Formula, Space group, System, Method, Result
Rb2CdF4, I4/mmm, -, r2SCAN, magnetization M 0.00 μ_B/atom
CuPt-ordered GaAlAs2, -, -, r2SCAN, mass per unit volume 4.48 g cm⁻³; decomposition energy ΔEd (compound minus competing phases) 3 meV per atom; E_coh 3.58 eV/atom
Cd3Ga2Se6, R3, -, r2SCAN, magnetization M 0.00 μ_B/atom
Ca7CuPt2O12, C2, -, r²SCAN+rVV10, ΔHf -2.40 eV/atom
Rb2Pb2S3, I213, -, r²SCAN+rVV10, ΔHf -0.92 eV/atom
UTaC2, R-3m, -, r2SCAN, mass per unit volume 14.21 g cm⁻³; decomposition energy ΔEd (compound minus competing phases) -78 meV per atom; E_coh 7.76 eV/atom; N(EF) 0.70 per eV per atom
BaS3, P-421m, -, r²SCAN+rVV10, bulk modulus B0 42 GPa
Tm2Mn12InSn11, P-6m2, -, r2SCAN, ΔHf -0.18 eV/atom
antiperovskite Ti3TlC, -, -, "r²SCAN+DMFT at 600 K with a fixed double counting, paramagnetic", "Eg (DMFT, paramagnetic) 0.0 eV; mass enhancement m*/m from DFT+DMFT 1.34; electronic specific heat coefficient γ per formula unit from dynamical mean-field theory 14.3 mJ/(mol K²); largest instantaneous local magnetic moment along one axis from DMFT 1.59 μ_B; max. long-lived local moment mz (DMFT, PM phase) 0.23 μ_B"
Heusler Ni2HfGa, -, -, the RPA on formation and cohesion (on r²SCAN's orbitals), ACFDT-RPA formation energy -0.54 eV/atom; RPA cohesive energy 4.94 eV/atom
SrAs2O6, P-31m, -, "diffusion Monte Carlo on cohesion (with LDA's fixed nodes, against r²SCAN)", cohesive energy correction ΔE_coh from diffusion quantum Monte Carlo 0.03 eV/atom
BiZrO4, P-1, -, r2SCAN, G-modulus 43 GPa; Young's modulus E 114 GPa
(111) YNiBC surface, P4/nmm, without spin polarization, PBEsol, surface energy σ 1.69 J m-2
Y2IrO6, P212121, -, r2SCAN, magnetization M 0.00 μ_B/atom
(110) Y3ZnIn2 surface, P4/mmm, -, r2SCAN, surface energy σ 1.05 J m-2
Hg5TeSe4, P3m1, -, r²SCAN+rVV10, G-modulus 12 GPa; Young's modulus E 32.9 GPa